Calculated properties

When SrSn2Sb2 (R-3m) (temperature: 300) is calculated with a constant relaxation time in r2SCAN with spin-orbit coupling, the S (undoped, T = 300 K) is -72 μV/K.